Calculated properties

Formula & Space group & System & Method & Remark & Result & lab value \\
\hline
Ta4W3 & I4/mmm & neutral W monovacancy (V_W) (next to 4 Ta and 4 W), 35-atom cell, W-rich & BEEF-vdW & doubtful: it includes the strain energy of another functional's geometry & energy of formation 3.70 eV & - \\
reidite (zirconium silicate) & - & - & r2SCAN0 & - & computed largest energy gap near the Fermi level 7.205 eV; computed highest occupied to lowest unoccupied eigenvalue gap 7.205 eV & ZrSiO4 (body-centred tetragonal, I41/amd): band gap 6.5 eV (approximate experimental value) \\
Pt3Cu2 & C2/m & - & HSE06 & - & mean atomic volume 14.0 Å3/atom & - \\
Ta2MoN3(110) surface & Pmc21 & 8.2 Å film & optPBE-vdW & - & WF 4.09 eV & - \\